MACE-MPA-0 (machine-learned potential) gives Ag<sub>2</sub>SrCdCl<sub>6</sub> (space group R3) (remark: without LO-TO splitting) a highest Γ-point phonon frequency of 231 1/cm.